Relaxed structures from a DFT study of Ru (Fm-3m); in shear on (111) along [11-2]

They can include metastable forms, forms that only their symmetry keeps from distorting, and reference structures, such as a clean host or a free molecule. Many lattices were held, and may come from another functional.

The crystal (Ru), relaxed in r2SCAN with its shear strain held at 1.4% and its other strains free:
{"group": "C2/m", "cell": {"a": 4.615, "b": 2.682, "c": 2.692, "beta": 125.54}, "sites": [["Ru", "2a", 0, 0, 0]]}

The crystal (Ru), relaxed in r2SCAN with its shear strain held at 3.5% and its other strains free:
{"group": "C2/m", "cell": {"a": 4.586, "b": 2.689, "c": 2.717, "beta": 125.99}, "sites": [["Ru", "2a", 0, 0, 0]]}

The crystal (Ru), relaxed in r2SCAN with its shear strain held at 7% and its other strains free:
{"group": "C2/m", "cell": {"a": 4.547, "b": 2.701, "c": 2.762, "beta": 126.8}, "sites": [["Ru", "2a", 0, 0, 0]]}

The crystal (Ru), relaxed in r2SCAN with its shear strain held at 10.5% and its other strains free:
{"group": "C2/m", "cell": {"a": 4.518, "b": 2.709, "c": 2.811, "beta": 127.68}, "sites": [["Ru", "2a", 0, 0, 0]]}

The crystal (Ru), relaxed in r2SCAN with its shear strain held at 14% and its other strains free:
{"group": "C2/m", "cell": {"a": 4.498, "b": 2.716, "c": 2.862, "beta": 128.65}, "sites": [["Ru", "2a", 0, 0, 0]]}

The crystal (Ru), relaxed in r2SCAN with its shear strain held at 17.5% and its other strains free:
{"group": "C2/m", "cell": {"a": 4.489, "b": 2.721, "c": 2.917, "beta": 129.68}, "sites": [["Ru", "2a", 0, 0, 0]]}

The crystal (Ru), relaxed in r2SCAN with its shear strain held at 24.5% and its other strains free:
{"group": "C2/m", "cell": {"a": 4.489, "b": 2.731, "c": 3.029, "beta": 131.88}, "sites": [["Ru", "2a", 0, 0, 0]]}

The crystal (Ru), relaxed in r2SCAN with its shear strain held at 21% and its other strains free:
{"group": "C2/m", "cell": {"a": 4.485, "b": 2.726, "c": 2.972, "beta": 130.76}, "sites": [["Ru", "2a", 0, 0, 0]]}

The crystal (Ru), relaxed in PBEsol with its shear strain held at 1.4% and its other strains free:
{"group": "C2/m", "cell": {"a": 4.595, "b": 2.671, "c": 2.681, "beta": 125.54}, "sites": [["Ru", "2a", 0, 0, 0]]}

The crystal (Ru), relaxed in PBEsol with its shear strain held at 3.5% and its other strains free:
{"group": "C2/m", "cell": {"a": 4.568, "b": 2.678, "c": 2.706, "beta": 126.0}, "sites": [["Ru", "2a", 0, 0, 0]]}

The crystal (Ru), relaxed in PBEsol with its shear strain held at 7% and its other strains free:
{"group": "C2/m", "cell": {"a": 4.528, "b": 2.689, "c": 2.751, "beta": 126.8}, "sites": [["Ru", "2a", 0, 0, 0]]}

The crystal (Ru), relaxed in PBEsol with its shear strain held at 10.5% and its other strains free:
{"group": "C2/m", "cell": {"a": 4.499, "b": 2.697, "c": 2.799, "beta": 127.68}, "sites": [["Ru", "2a", 0, 0, 0]]}

The crystal (Ru), relaxed in PBEsol with its shear strain held at 14% and its other strains free:
{"group": "C2/m", "cell": {"a": 4.48, "b": 2.704, "c": 2.851, "beta": 128.65}, "sites": [["Ru", "2a", 0, 0, 0]]}

The crystal (Ru), relaxed in PBEsol with its shear strain held at 17.5% and its other strains free:
{"group": "C2/m", "cell": {"a": 4.471, "b": 2.709, "c": 2.905, "beta": 129.68}, "sites": [["Ru", "2a", 0, 0, 0]]}

The crystal (Ru), relaxed in PBEsol with its shear strain held at 24.5% and its other strains free:
{"group": "C2/m", "cell": {"a": 4.472, "b": 2.716, "c": 3.018, "beta": 131.86}, "sites": [["Ru", "2a", 0, 0, 0]]}

The crystal (Ru), relaxed in PBEsol with its shear strain held at 21% and its other strains free:
{"group": "C2/m", "cell": {"a": 4.468, "b": 2.713, "c": 2.961, "beta": 130.76}, "sites": [["Ru", "2a", 0, 0, 0]]}

The crystal (Ru), relaxed in RPBE with its shear strain held at 1.4% and its other strains free:
{"group": "C2/m", "cell": {"a": 4.669, "b": 2.713, "c": 2.724, "beta": 125.54}, "sites": [["Ru", "2a", 0, 0, 0]]}

The crystal (Ru), relaxed in RPBE with its shear strain held at 3.5% and its other strains free:
{"group": "C2/m", "cell": {"a": 4.64, "b": 2.721, "c": 2.749, "beta": 125.99}, "sites": [["Ru", "2a", 0, 0, 0]]}

The crystal (Ru), relaxed in RPBE with its shear strain held at 7% and its other strains free:
{"group": "C2/m", "cell": {"a": 4.601, "b": 2.732, "c": 2.795, "beta": 126.8}, "sites": [["Ru", "2a", 0, 0, 0]]}

The crystal (Ru), relaxed in RPBE with its shear strain held at 10.5% and its other strains free:
{"group": "C2/m", "cell": {"a": 4.572, "b": 2.74, "c": 2.844, "beta": 127.68}, "sites": [["Ru", "2a", 0, 0, 0]]}

The crystal (Ru), relaxed in RPBE with its shear strain held at 14% and its other strains free:
{"group": "C2/m", "cell": {"a": 4.553, "b": 2.747, "c": 2.897, "beta": 128.64}, "sites": [["Ru", "2a", 0, 0, 0]]}

The crystal (Ru), relaxed in RPBE with its shear strain held at 17.5% and its other strains free:
{"group": "C2/m", "cell": {"a": 4.544, "b": 2.752, "c": 2.952, "beta": 129.67}, "sites": [["Ru", "2a", 0, 0, 0]]}

The crystal (Ru), relaxed in RPBE with its shear strain held at 24.5% and its other strains free:
{"group": "C2/m", "cell": {"a": 4.546, "b": 2.759, "c": 3.068, "beta": 131.85}, "sites": [["Ru", "2a", 0, 0, 0]]}

The crystal (Ru), relaxed in RPBE with its shear strain held at 21% and its other strains free:
{"group": "C2/m", "cell": {"a": 4.541, "b": 2.756, "c": 3.009, "beta": 130.75}, "sites": [["Ru", "2a", 0, 0, 0]]}
